Computed values

## clean Ag(111), ordered monolayer of the alkyne C10H18 (R-C≡CH → RCC* + ½ H2, R = octyl), packing density 3.97 molecules/nm², 2 per supercell
optB88-vdW on rev-vdW-DF2 geometries results
remark: not checked against measurements
monolayer formation energy per molecule from the uncoated substrate and the vapor (negative values favorable): -0.89 eV